Calculated properties

We ran DD-RSH-CAM on B on In's site in zinc-blende InP [F-43m] and found that its nearest-neighbor B-P distance (charge state 0) is 2.10 Å and its B off-site displacement, q = 0 is 0.04 Å.